With r²SCAN, we obtain for palladium tin antimonide (Pd6SnSb) (P4/mmm) a bulk modulus B of 162 GPa.